First-principles data

According to PBEsol+D3(BJ), tetrachlorosilane (I-43m) (at 0.5 gigapascals) has an atomic volume of 28.7 A^3/atom. According to PET-MAD-S 1.6 (machine-learned potential), ZrTiGe (P-62m) (at 15 GPa) has an atomic volume of 16.8 A^3/atom. At the WC level, Hg3SnSe3Te (Amm2) shows an atomic volume of 24.7 A^3/atom. At the r2SCAN level, PbZn4SSe4 (I-4m2) shows an atomic volume of 24.7 A^3/atom.